DFT results

- MgCoF6 in R-3, No. 148: GW (G₀W₀@r²SCAN) theoretical minimum direct band gap 3.34 eV, theoretical Eg (with SOC) 3.33 eV, QP weight at the VBM 0.67, quasiparticle weight at the conduction band minimum 0.66
- Sc6Rh2Sn in Immm, No. 71: r²SCAN average volume per atom 21.3 A^3/atom
- Li3GdAs2 in P-3m1, No. 164: r²SCAN theoretical electronic band gap 0.50 eV
- SnS in P6_3mc, No. 186: r²SCAN+rVV10 imaginary part of the interband dielectric function at 0.5 eV 0.00, imaginary part of the interband dielectric function at 0.75 eV 0.00, imaginary part of the interband dielectric function at 1 eV 0.01, imaginary part of the interband dielectric function at 1.25 eV 0.42, imaginary part of the interband dielectric function at 1.5 eV 0.63, imaginary part of the interband dielectric function at 2 eV 1.9
- GaAl in I4_1/amd, No. 141: r²SCAN average volume per atom 16.5 A^3/atom
- BaCaPtSi3 in Fmmm, No. 69: r²SCAN reflectance at 450 nm 37 %, reflectance at 550 nm 37 %, reflectance at 633 nm 38 %, reflectance at 650 nm 39 %
- V3MnRu2 in P4/mmm, No. 123: r²SCAN K0 171 GPa
- LiMg2Ag in Fm-3m, No. 225: r²SCAN imaginary part of the interband dielectric function at 3 eV 13, imaginary part of the interband dielectric function at 5 eV 1.6
- CaNiZnGe2 in I-4m2, No. 119: r²SCAN imaginary part of the interband dielectric function at 0.5 eV 34, imaginary part of the interband dielectric function at 0.75 eV 27, imaginary part of the interband dielectric function at 1 eV 17, imaginary part of the interband dielectric function at 1.25 eV 11, imaginary part of the interband dielectric function at 1.5 eV 8.0, imaginary part of the interband dielectric function at 2 eV 11
- NaMg2IO6 in Pnnm: r²SCAN G-modulus 72.6 GPa, tensile modulus 181 GPa, Poisson's ratio σ 0.24, volumetric mass density 4.27 g/cc, bulk modulus under hydrostatic loading 117 GPa, universal anisotropic index 0.07
- Cs2GaBSe4 in C2: r²SCAN+rVV10 m*_DOS (electrons) 1.7 m_e, effective density of states in the conduction band at room temperature 5.6e+19 per cm³, CB1–CB2 separation 0.67 eV, effective mass of a hole (m*h) 1.9 m_e, hole density-of-states effective mass 3.4 m_e, effective valence band density of states (300 K) 1.6e+20 per cm³
- Y3IrPt2In3 in P-62m, No. 189: r²SCAN average Bader volume of Y 15.4 Å3, average Bader volume of Ir 25.7 Å3, average Bader volume of Pt 29.6 Å3, average Bader volume of In 21.1 Å3